Relaxed structures from a DFT study of Al on Sc's site in Sc2O3 (Ia-3)

They can include metastable forms, forms that only their symmetry keeps from distorting, and reference structures, such as a clean host or a free molecule. Many lattices were held, and may come from another functional. Learned potentials proposed many of the starting structures, and made any amorphous part.

A supercell with the defect (1 Al, 48 O and 31 Sc atoms, charge -1, net moment 1 μB), relaxed in r2SCAN:
80
Lattice="0 9.8337 0 0 0 -9.8337 -9.8337 0 0" pbc="T T T"
Sc -9.781 0.053 -9.779
Sc -2.46 2.104 -9.826
Sc -7.442 2.766 -9.755
Sc -2.454 7.034 -9.821
O -6.223 1.289 -8.947
O -3.533 3.626 -8.892
O -8.438 6.217 -8.899
O -1.388 8.554 -8.853
O -0.973 1.404 -8.513
O -8.953 3.607 -8.533
O -3.982 6.306 -8.541
O -5.859 8.446 -8.549
O -8.539 8.853 -8.453
O -3.609 0.932 -8.426
O -6.223 3.967 -8.43
O -1.294 5.872 -8.436
Sc -4.914 2.45 -7.734
Sc -9.826 7.394 -7.71
Sc -7.086 0.069 -7.416
Sc -7.744 4.913 -7.379
Sc -2.801 4.908 -7.367
Sc -2.064 0.017 -7.336
Sc -9.728 2.35 -7.022
Sc -4.926 7.384 -7.022
O -1.285 3.958 -6.306
O -6.212 5.859 -6.308
O -3.604 8.9 -6.309
O -5.893 1.401 -6.213
O -3.967 3.512 -6.203
O -8.9 6.286 -6.207
O -0.835 8.524 -6.15
O -8.597 0.76 -6.131
O -3.52 6.214 -5.855
O -8.431 3.584 -5.849
O -6.293 8.541 -5.844
O -1.286 1.231 -5.74
Sc -7.411 2.048 -4.891
Sc -2.421 2.788 -4.924
Sc -4.919 4.911 -4.919
Sc -0.004 4.9 -4.932
Sc -7.391 7.043 -4.928
Sc -2.426 7.767 -4.936
Sc -4.93 9.829 -4.929
Al -0.002 9.823 -4.9
O -8.542 8.578 -4.075
O -3.543 1.293 -3.988
O -6.319 3.614 -3.973
O -1.39 6.232 -3.987
O -9.014 1.29 -3.658
O -0.936 3.541 -3.625
O -5.859 6.311 -3.631
O -3.946 8.443 -3.634
O -1.239 9.006 -3.62
O -6.233 0.927 -3.527
O -3.623 3.976 -3.527
O -8.547 5.877 -3.523
Sc -4.927 2.462 -2.806
Sc -0.012 7.407 -2.847
Sc -2.782 0.017 -2.478
Sc -2.108 4.928 -2.458
Sc -7.772 9.808 -2.49
Sc -7.029 4.902 -2.447
Sc -0.011 2.439 -2.124
Sc -4.906 7.374 -2.115
O -1.285 0.945 -1.368
O -8.556 3.968 -1.395
O -3.631 5.852 -1.384
O -6.2 8.882 -1.414
O -3.961 1.388 -1.3
O -5.857 3.522 -1.287
O -0.956 6.336 -1.303
O -8.889 8.44 -1.311
O -8.431 1.286 -1.005
O -3.497 8.543 -0.961
O -1.403 3.634 -0.948
O -6.306 6.201 -0.943
Sc -4.932 4.902 -0.001
Sc -0.002 4.935 -0.007
Sc -7.368 7.726 -0.012
Sc -4.897 9.824 -0.002

A supercell with the defect (1 Al, 48 O and 31 Sc atoms, charge -1, net moment 1 μB), relaxed in HSE06:
80
Lattice="0 9.8337 0 0 0 -9.8337 -9.8337 0 0" pbc="T T T"
Sc -9.786 0.049 -9.782
Sc -2.459 2.105 -9.825
Sc -2.456 7.035 -9.822
Sc -7.446 2.757 -9.743
O -6.209 1.289 -8.954
O -3.535 3.626 -8.889
O -8.439 6.221 -8.896
O -1.385 8.553 -8.851
O -5.862 8.449 -8.551
O -0.973 1.398 -8.515
O -8.957 3.618 -8.535
O -3.981 6.304 -8.542
O -8.541 8.852 -8.459
O -3.603 0.936 -8.428
O -6.225 3.962 -8.43
O -1.294 5.878 -8.438
Sc -4.913 2.45 -7.734
Sc -9.825 7.393 -7.71
Sc -7.095 0.08 -7.423
Sc -7.744 4.912 -7.379
Sc -2.799 4.909 -7.367
Sc -2.062 0.016 -7.336
Sc -9.716 2.343 -7.032
Sc -4.927 7.386 -7.024
O -1.287 3.957 -6.301
O -6.213 5.862 -6.306
O -3.602 8.899 -6.307
O -5.896 1.399 -6.216
O -3.965 3.515 -6.204
O -8.897 6.279 -6.209
O -0.842 8.518 -6.153
O -8.596 0.757 -6.121
O -8.431 3.579 -5.853
O -3.521 6.215 -5.859
O -6.288 8.539 -5.846
O -1.287 1.232 -5.748
Sc -7.41 2.047 -4.892
Sc -2.42 2.788 -4.924
Sc -4.919 4.911 -4.92
Sc -0.004 4.897 -4.932
Sc -7.39 7.044 -4.93
Sc -2.427 7.767 -4.935
Sc -4.931 9.829 -4.931
Al -0.002 9.824 -4.898
O -8.539 8.576 -4.065
O -3.547 1.295 -3.986
O -6.318 3.613 -3.969
O -1.388 6.234 -3.984
O -9.008 1.295 -3.65
O -0.938 3.546 -3.622
O -5.861 6.309 -3.63
O -3.943 8.448 -3.633
O -1.241 9.001 -3.619
O -6.234 0.929 -3.53
O -3.623 3.974 -3.53
O -8.546 5.879 -3.526
Sc -4.928 2.462 -2.805
Sc -0.01 7.405 -2.848
Sc -2.783 0.02 -2.479
Sc -2.11 4.929 -2.458
Sc -7.773 9.811 -2.487
Sc -7.03 4.9 -2.445
Sc -0.012 2.442 -2.121
Sc -4.907 7.373 -2.117
O -1.286 0.947 -1.362
O -8.557 3.964 -1.391
O -3.631 5.856 -1.383
O -6.201 8.879 -1.413
O -3.956 1.386 -1.302
O -5.858 3.526 -1.286
O -0.959 6.335 -1.304
O -8.889 8.443 -1.312
O -8.437 1.284 -1
O -3.497 8.542 -0.965
O -1.403 3.635 -0.949
O -6.305 6.202 -0.945
Sc -4.933 4.902 -0.001
Sc -0.002 4.937 -0.008
Sc -7.367 7.727 -0.011
Sc -4.894 9.823 -0.002

A supercell with the defect (1 Al, 48 O and 31 Sc atoms, charge -1, net moment 1 μB), relaxed in PBEsol:
80
Lattice="0 9.8337 0 0 0 -9.8337 -9.8337 0 0" pbc="T T T"
Sc -9.784 0.049 -9.783
Sc -2.46 2.098 -9.825
Sc -7.434 2.781 -9.771
Sc -2.452 7.029 -9.823
O -6.237 1.29 -8.939
O -3.535 3.625 -8.891
O -8.439 6.214 -8.897
O -1.389 8.55 -8.848
O -0.972 1.399 -8.51
O -8.943 3.591 -8.534
O -3.979 6.303 -8.541
O -5.86 8.447 -8.546
O -8.538 8.855 -8.457
O -3.612 0.934 -8.43
O -6.222 3.967 -8.438
O -1.293 5.869 -8.44
Sc -4.918 2.45 -7.74
Sc -9.825 7.392 -7.716
Sc -7.067 0.051 -7.408
Sc -7.748 4.909 -7.379
Sc -2.808 4.91 -7.368
Sc -2.062 0.013 -7.34
Sc -9.75 2.363 -7.006
Sc -4.923 7.381 -7.015
O -1.287 3.956 -6.303
O -6.212 5.859 -6.305
O -3.605 8.897 -6.305
O -8.595 0.775 -6.151
O -5.89 1.392 -6.215
O -3.968 3.516 -6.204
O -8.898 6.282 -6.209
O -0.841 8.521 -6.151
O -3.522 6.212 -5.857
O -8.438 3.586 -5.848
O -6.289 8.539 -5.846
O -1.295 1.235 -5.746
Sc -7.408 2.047 -4.898
Sc -2.427 2.796 -4.921
Sc -4.918 4.912 -4.919
Sc -0.006 4.904 -4.93
Sc -7.39 7.035 -4.927
Sc -2.426 7.77 -4.933
Sc -4.929 9.826 -4.924
Al -0.002 9.824 -4.902
O -8.536 8.578 -4.071
O -3.547 1.294 -3.984
O -6.316 3.614 -3.973
O -1.388 6.233 -3.983
O -9.004 1.299 -3.66
O -0.939 3.545 -3.625
O -5.858 6.308 -3.63
O -3.943 8.446 -3.632
O -1.242 8.999 -3.612
O -6.231 0.93 -3.529
O -3.623 3.976 -3.53
O -8.545 5.88 -3.528
Sc -4.926 2.462 -2.814
Sc -0.01 7.407 -2.849
Sc -2.788 0.016 -2.474
Sc -2.102 4.928 -2.456
Sc -7.774 9.813 -2.489
Sc -7.022 4.905 -2.45
Sc -0.011 2.441 -2.119
Sc -4.907 7.376 -2.109
O -1.287 0.951 -1.366
O -8.553 3.969 -1.394
O -3.629 5.856 -1.382
O -6.2 8.881 -1.407
O -3.963 1.386 -1.299
O -5.856 3.528 -1.29
O -0.954 6.329 -1.301
O -8.885 8.441 -1.313
O -8.436 1.288 -1.004
O -3.501 8.543 -0.96
O -1.4 3.634 -0.949
O -6.302 6.202 -0.945
Sc -4.928 4.904 -0.003
Sc -0.002 4.931 -0.004
Sc -7.369 7.731 -0.012
Sc -4.902 9.827 -0.002

A supercell with the defect (1 Al, 48 O and 31 Sc atoms, charge -1, net moment 1 μB), relaxed in RPBE:
80
Lattice="0 9.8337 0 0 0 -9.8337 -9.8337 0 0" pbc="T T T"
Sc -9.778 0.056 -9.776
Sc -2.46 2.104 -9.826
Sc -7.443 2.77 -9.758
Sc -2.454 7.036 -9.82
O -6.235 1.285 -8.953
O -3.525 3.63 -8.895
O -8.43 6.212 -8.903
O -1.397 8.558 -8.852
O -5.853 8.438 -8.554
O -0.971 1.414 -8.513
O -8.959 3.594 -8.537
O -3.986 6.313 -8.545
O -3.613 0.929 -8.419
O -6.22 3.97 -8.423
O -1.29 5.869 -8.427
O -8.54 8.855 -8.446
Sc -4.915 2.45 -7.735
Sc -9.827 7.393 -7.709
Sc -7.081 0.067 -7.416
Sc -7.745 4.911 -7.378
Sc -2.8 4.908 -7.367
Sc -2.064 0.017 -7.336
Sc -9.73 2.351 -7.017
Sc -4.925 7.384 -7.022
O -1.28 3.956 -6.315
O -6.208 5.855 -6.317
O -3.608 8.902 -6.318
O -5.889 1.409 -6.21
O -3.971 3.503 -6.199
O -8.903 6.29 -6.204
O -8.598 0.757 -6.145
O -0.833 8.511 -6.144
O -3.51 6.209 -5.852
O -8.422 3.588 -5.845
O -6.3 8.545 -5.844
O -1.297 1.226 -5.736
Sc -7.41 2.049 -4.891
Sc -2.422 2.788 -4.924
Sc -4.919 4.911 -4.92
Sc -0.005 4.9 -4.931
Sc -7.391 7.042 -4.928
Sc -2.426 7.765 -4.937
Sc -4.93 9.828 -4.928
Al -0.002 9.822 -4.899
O -8.53 8.581 -4.076
O -3.538 1.29 -3.992
O -6.329 3.618 -3.976
O -1.399 6.228 -3.989
O -9.015 1.303 -3.663
O -0.933 3.536 -3.628
O -5.855 6.32 -3.636
O -3.947 8.436 -3.638
O -1.235 9.007 -3.606
O -6.228 0.924 -3.519
O -3.628 3.98 -3.52
O -8.55 5.876 -3.516
Sc -4.928 2.462 -2.807
Sc -0.013 7.407 -2.845
Sc -2.781 0.018 -2.478
Sc -2.109 4.929 -2.458
Sc -7.771 9.807 -2.49
Sc -7.029 4.903 -2.448
Sc -0.011 2.44 -2.124
Sc -4.906 7.374 -2.116
O -1.281 0.942 -1.372
O -8.562 3.973 -1.405
O -3.635 5.85 -1.392
O -6.196 8.885 -1.423
O -3.964 1.397 -1.298
O -5.856 3.514 -1.282
O -0.953 6.345 -1.298
O -8.892 8.433 -1.307
O -8.421 1.285 -1.003
O -3.486 8.547 -0.96
O -1.413 3.639 -0.945
O -6.314 6.198 -0.941
Sc -4.932 4.903 -0.002
Sc -0.003 4.936 -0.008
Sc -7.368 7.727 -0.013
Sc -4.896 9.823 -0.003
